DFT results

With hybrid DFT (HSE06), we obtain for tetragonal CoMn3N4 (I-42m, #121) a computed band gap of 0.00 eV.
Calculations on monoclinic CuGa2La8 (C2/m, #12) with DFT (r2SCAN) yield a states at the Fermi level per eV per atom of its element (La 5d) of 0.86, a states at the Fermi level per eV per atom of its element (La 4f) of 0.11, a states at the Fermi level per eV per atom of its element (Cu 3d) of 0.11, a states at the Fermi level per eV per atom of its element (Ga 4s) of 0.029 and a states at the Fermi level per eV per atom of its element (Ga 4p) of 0.31.